DFT results

BaSrZn (P4/mmm), at the lattice parameters of BaCaZn; HSE06 hybrid DFT; calculated energy gap: 0.00 eV
Li₃Bi (P6₃/mmc); r2SCAN meta-GGA; calculated energy gap: 0.75 eV; vs expt.: Li3Bi (Fm-3m): band gap 0.7 eV (thermal gap)
Y₄S₅Te (C2/m); HSE06 hybrid DFT; calculated energy gap: 1.14 eV
CsCl-type MnRh, (110) plane strained biaxially by +1.6%; HSE06 hybrid DFT; calculated energy gap: 0.00 eV
Ga₃AlPAs₃ (Amm2); HISS; calculated energy gap: 2.23 eV
CaTa2O6 (C2/m); HSE06 hybrid DFT; calculated energy gap: 5.87 eV; vs expt.: CaTa2O6 (phase not stated): band gap 4.0 eV
W₂AuPd₃ (Pmm2), +0.8% strain applied along the [001] axis; DFT (PBEsol); calculated energy gap: 0.00 eV
In₃Au₃AlAs₇ (R3m), at the lattice parameters of In₃Ga₃AlAs₇; HISS; calculated energy gap: 0.00 eV
Zr₂Cu₃Si (R-3m); DFT (PBEsol); calculated energy gap: 0.00 eV
MgTlO6I (P312); DFT (PBEsol); calculated energy gap: 0.30 eV
Ga₄Se₃S (P6₃mc); DD-r²SCANH; calculated energy gap: 2.31 eV
YAgSSe (Cmm2); CAM-B3LYP; calculated energy gap: 4.59 eV
CaLaCuGa (F-43m); r2SCAN meta-GGA; calculated energy gap: 0.00 eV
Pb₄MgS₅ (R-3m), P = 0.5 GPa; HSE06 hybrid DFT; calculated energy gap: 0.74 eV
Ni₃PtSi₈ (Pm-3m); DFT-LDA; calculated energy gap: 0.00 eV
MgAgInAl (Cm); DFT-LDA; calculated energy gap: 0.00 eV
Cs3Rb3ZnHg2Te3 (Imm2); HSE06 hybrid DFT; calculated energy gap: 2.46 eV
Ta₂Ru₃In (P4/mmm); HSE06 hybrid DFT; calculated energy gap: 0.00 eV
MgAuIn (F-43m); DFT (PBEsol); calculated energy gap: 0.00 eV
SnGe₄Se₄Te (R3m), (0001) plane strained biaxially by +1.5%; HSE06 hybrid DFT; calculated energy gap: 0.65 eV
RbPbSbBr₅Cl (P1); DFT (PBEsol); calculated energy gap: 2.69 eV
Sc3Al4Ge2 (P-62m); DFT (PBEsol); calculated energy gap: 0.00 eV
CBrN (Pmmn), P = 6 GPa; DD-RSH-CAM; calculated energy gap: 6.88 eV
In₃Ga₂P₄Sb (Cm), applied [100]–[010] shear of +1.5%; HSE06 hybrid DFT; calculated energy gap: 1.17 eV